First-principles data

TiO2 [Fd-3m], -2.4% biaxial strain in the (001) plane
functional: GFN1-xTB (tight binding)
strain energy per atom: 4.479 meV atom⁻¹
mean in-plane stress (negative in compression): -1.415 GPa

GaTaO4 [Cmc21], +1% biaxial strain in the (010) plane
functional: DFT (PBE)
strain energy per atom: 1.216 meV atom⁻¹
mean in-plane stress (negative in compression): 1.685 GPa

Zr2TiSiO8 [Cmmm], -1% uniaxial strain along [100]
functional: MACE-MPA-0 (machine-learned potential)
strain energy per atom: 1.092 meV atom⁻¹
uniaxial stress (+ tensile, − compressive): -3.116 GPa

CoAg2Cu2 [R3m], +1% biaxial strain in the (0001) plane
functional: DFT (PBEsol)
remark: doubtful
strain energy per atom: 2.151 meV atom⁻¹

VOBr, sheet, +2% uniaxial strain along a shortest lattice vector
functional: CHGNet 0.3.0 (machine-learned potential)
strain energy per atom: 1.381 meV atom⁻¹
in-plane uniaxial stress (+ tensile, − compressive): 1.005 N/m

CdHgTe2 [Pmc21], +2.4% uniaxial strain along [100]
functional: Stillinger-Weber (force field)
strain energy per atom: 2.789 meV atom⁻¹
uniaxial stress (+ tensile, − compressive): 1.104 GPa

TiMo2ReS8 [P-6m2], +1.5% shear strain between [11-20] and [1-100]
functional: rev-vdW-DF2
strain energy per atom: 0.545 meV atom⁻¹
σ_shear: 0.669 GPa

Ir2Co3Ni [C2/m], +2.4% uniaxial strain along [001], other dimensions held
functional: SevenNet-0 (machine-learned potential)
strain energy per atom: 6.916 meV atom⁻¹
uniaxial stress (+ tensile, − compressive): 7.357 GPa

HgZn3Se2Te2 [Pmm2], -1% biaxial strain in the (001) plane
functional: r2SCAN meta-GGA
strain energy per atom: 1.155 meV atom⁻¹
mean in-plane stress (negative in compression): -0.668 GPa

Mg7ZnO8 [Cmmm], -0.75% uniaxial strain along [100]
functional: rigid-ion Morse (force field)
strain energy per atom: 0.438 meV atom⁻¹
uniaxial stress (+ tensile, − compressive): -1.987 GPa

RuO4 [P-43n], +1.2% biaxial strain in the (111) plane
functional: r2SCAN+D3(BJ)
strain energy per atom: 0.017 meV atom⁻¹
mean in-plane stress (negative in compression): 0.370 GPa

AgCu2Ga [P4/mmm], +3% biaxial strain in the (001) plane
functional: DFT (PBEsol)
remark: doubtful
strain energy per atom: 2.840 meV atom⁻¹

Co2GeSi [P21], +1.5% shear strain between [010] and [001]
functional: MACE-MPA-0 (machine-learned potential)
strain energy per atom: 0.897 meV atom⁻¹
σ_shear: 1.659 GPa

Pb4SnSe5 [I4/mmm], -1% biaxial strain in the (001) plane
functional: PET-OMAD-S (machine-learned potential)
strain energy per atom: 2.379 meV atom⁻¹
mean in-plane stress (negative in compression): -1.402 GPa

ScAlN2 [C2/m], +1.6% biaxial strain in the (010) plane, other dimensions held
functional: CHGNet 0.3.0 (machine-learned potential)
strain energy per atom: 7.341 meV atom⁻¹
mean in-plane stress (negative in compression): 7.072 GPa

Zr4CoAu [I422], +3.6% shear strain between [100] and [001]
functional: PET-MAD-S 1.6 (machine-learned potential)
strain energy per atom: 2.953 meV atom⁻¹
σ_shear: 1.345 GPa